Computed values

Task: estimate the r²SCAN+U with independent particles and G0W0's gap, at long wavelengths result for RbCoF3 (rubidium cobalt fluoride) [Pm-3m] (structure from r2SCAN with a Hubbard U correction).
Answer: index of refraction 1.52 and double refraction 0.00119
Experiment gives it a refractive index of 1.511 (at 589 nm).

Task: estimate the r2SCAN result for chalcopyrite AgGaS2 [I-42d].
Answer: electronic dielectric constant 6.25
In the lab, it shows an electronic permittivity of 5.7 (chalcopyrite).

Q: What does r²SCAN+D3 give for rutile zinc fluoride [P42/mnm]?
A: The a-axis length is 4.689 Å and the c is 3.122 Å.
Measurements on it find a = 4.715, c = 3.131 Å.

Task: estimate the RPBE result for trigonal tellurium (remark: it relaxed far from the starting structure).
Answer: calculated smallest direct gap 1.60 eV
When it is measured, the band gap is 0.34 eV (300 K).